When a substitutional As impurity at the Si site (AsSi) in CaRhSi [P4/nmm, tetragonal] (on 1 of 8 sublattice sites) is calculated with optB86b-vdW, the mean density of states in a window of roughly ±0.4 eV centred on EF is 0.531 states/eV per atom.